{"formula": "Ru(tmm)(CO)2* → Ru(CO)2* + tmm* on the Ru(0001) surface", "case": "tmm: trimethylenemethane", "xc": "RPBE//rev-vdW-DF2", "remark": "the saddle has no imaginary mode on a rigid slab", "forward barrier E_a,fwd, referenced to the adsorbed reactant [eV]": 0.90}